First-principles data

| formula | system | method | remark | harmonic O-H stretching frequency [cm^-1] | length of the O–H bond [Å] | Bader charge on H [e] |
|---|---|---|---|---|---|---|
| interstitial H in amorphous In-Al-Zn-O with an In:Al:Zn atomic ratio of 3:1:2 | charge +1, as a hydroxyl whose O is bonded to In at 2.19 Å, In at 2.20 Å, with the next O 1.73 Å from H | r2SCAN | a learned potential made the glass; this method's wavenumbers just missed their lab check | 3206 | 0.990 | 0.59 |